Formula & Method & Remark & Upper limit of log10 k∞ (k∞ in s⁻¹) at 200 °C & Upper limit of log10 k∞ (k∞ in s⁻¹) at 300 °C & Upper limit of log10 k∞ (k∞ in s⁻¹) at 400 °C \\
\hline
gas-phase reaction LaCl2(OMe) → LaCl2 + OMe & a collision-limit estimate on ωB97M-V//PBE0-D3(BJ) & not checked against measurements & -36.8 & -27.2 & -20.5 \\
gas-phase reaction BBr3(PMe3) → BBr3 + PMe3 & a collision-limit estimate on PBE0-D3(BJ) & not checked against measurements & 1.0 & 4.1 & 6.2 \\
gas-phase reaction Sn(OMe)2 → Sn(OMe) + OMe & a collision-limit estimate on CCSD(T)//PBE0-D3(BJ) & not checked against measurements & -19.8 & -13.1 & -8.5 \\
the gas-phase reaction [Ga(vinyl)Cl2]2 → 2 Ga(vinyl)Cl2 & a collision-limit estimate on ωB97M-V//PBE0-D3(BJ) & not checked against measurements & 9.2 & 11.0 & 12.2 \\